Ni₂Sc₂Si in Immm, -1.5% isotropic strain within the (001) plane | DFT (PBEsol) | lowest zone-center optical phonon frequency (negative if imaginary) 161.5 cm⁻¹
InGaAl2N4 in I-42m, +2.4% biaxial strain in the (001) plane | PET-OMat-S (machine-learned potential) | lowest zone-center optical phonon frequency (negative if imaginary) 165.6 cm⁻¹
gamma''-Ni₃Nb in I4/mmm, +2% strain along [001], no Poisson relaxation | DFT (PBEsol) | lowest zone-center optical phonon frequency (negative if imaginary) 169.8 cm⁻¹
Cs3Au2Cl in Immm | vdW-DF3-opt1 | lowest zone-center optical phonon frequency (negative if imaginary) 21.89 cm⁻¹
Mg₃RbCs₂H₉ in R3̄m, -2% axial strain in the [112̄0] direction | HSE06 hybrid DFT | lowest zone-center optical phonon frequency (negative if imaginary) 55.71 cm⁻¹
In2GaAl2Sb5 in I-4m2 | SevenNet-l3i5 (machine-learned potential) | lowest zone-center optical phonon frequency (negative if imaginary) 31.21 cm⁻¹
SnZrO₄ in Cmmm | DFT-LDA | lowest zone-center optical phonon frequency (negative if imaginary) 97.52 cm⁻¹
IrRu₂Ti₃ in P4/mmm | DFT (PBEsol) | lowest zone-center optical phonon frequency (negative if imaginary) 100.6 cm⁻¹ | ρph(300 K) in the ab plane 32.45 μΩ-cm | ρc (phonon-limited, 300 K) 49.83 μΩ-cm | λep 0.555 | mean free path le of conduction electrons at 300 K 4.242 nm